{"compound": "Sr2Sn", "space_group": "Pnma", "system": "(210) surface", "method": "DFT-r2SCAN", "surface energy σ [J m⁻²]": 0.62}